Calculated properties

Ti2PBi in P6_3/mmc, No. 194, Te dopant on a P site, 1 in 8; MS0; electronic DOS in a window of about ±0.4 eV centered on the Fermi energy: 0.465 states/eV per atom
L12 TiAl3 in Pm-3m, No. 221, Cr dopant on a Ti site, 1 in 8; PBEsol; electronic DOS in a window of about ±0.4 eV centered on the Fermi energy: 0.552 states/eV per atom; DOS spin polarization near E_F: 4.35 %; total spin moment m_s of the cell: 3.136 μB; largest single-site spin moment (m_max): 2.559 μB
Zr2SnPtSe8 in P3m1, No. 156, neutral O interstitial, 36-atom cell; rVV10; electronic DOS in a window of about ±0.4 eV centered on the Fermi energy: 0.165 states/eV per atom
Ca8Pd6CuAg in Fmm2, No. 42; PBEsol; electronic DOS in a window of about ±0.4 eV centered on the Fermi energy: 0.365 states/eV per atom; excess enthalpy over a mechanical mixture of Pmm2 Ca4Pd3Cu and Pmm2 Ca4Pd3Ag: 0.781 meV per atom
TiCoSi4 in R-3m, Ge substituting for Si (6-fold site), 1 in 16; HSE06; electronic DOS in a window of about ±0.4 eV centered on the Fermi energy: 0.237 states/eV per atom
rock-salt HfC in Fm-3m, F substituting for C, 1 in 16; PBEsol; electronic DOS in a window of about ±0.4 eV centered on the Fermi energy: 0.197 states/eV per atom
Sc2CuAg3Al6 in P-6m2, No. 187; r2SCAN; electronic DOS in a window of about ±0.4 eV centered on the Fermi energy: 0.288 states/eV per atom
Hf3Pd4 in R-3, No. 148, neutral antisite Hf on the Pd sublattice (14-fold site), 28-atom cell; HSE06; electronic DOS in a window of about ±0.4 eV centered on the Fermi energy: 0.583 states/eV per atom
TiRh3 in Pm-3m, No. 221, Cu dopant on a Rh site, 8.33% Cu; r2SCAN; electronic DOS in a window of about ±0.4 eV centered on the Fermi energy: 0.793 states/eV per atom
Si3C4 in Imm2, No. 44, N dopant on a C site (site 6 of 8), 6.25% N; r2SCAN; electronic DOS in a window of about ±0.4 eV centered on the Fermi energy: 0.085 states/eV per atom
CoNiCuAl2 in P3m1, Au substituting for Cu, 1 in 6; SCAN; electronic DOS in a window of about ±0.4 eV centered on the Fermi energy: 0.572 states/eV per atom
CaMnFeSi2 in I-4m2, No. 119, Ge dopant on a Si site, 25% Ge; rev-vdW-DF2; electronic DOS in a window of about ±0.4 eV centered on the Fermi energy: 0.661 states/eV per atom; DOS spin polarization near E_F: -31.34 %; total spin moment m_s of the cell: 6.005 μB; largest single-site spin moment (m_max): 2.056 μB
TaNi4Cu in F-43m, No. 216; PBEsol; electronic DOS in a window of about ±0.4 eV centered on the Fermi energy: 0.710 states/eV per atom
La5In3 in C2/c, No. 15, neutral antisite La on the In sublattice (next to 2 In and 8 La), 32-atom cell; HSE12s; electronic DOS in a window of about ±0.4 eV centered on the Fermi energy: 0.865 states/eV per atom
Nb6FeRh in Pm-3, Pt substituting for Rh, 1 in 4; r2SCAN+rVV10 (remark: doubtful: the average over energy may be far from the value at the Fermi level itself, and can even change the other way); electronic DOS in a window of about ±0.4 eV centered on the Fermi energy: 0.754 states/eV per atom
Rb2KPdF6 in I4/m, No. 87, neutral Rb-site vacancy, 30-atom cell; r2SCAN-L; electronic DOS in a window of about ±0.4 eV centered on the Fermi energy: 0.373 states/eV per atom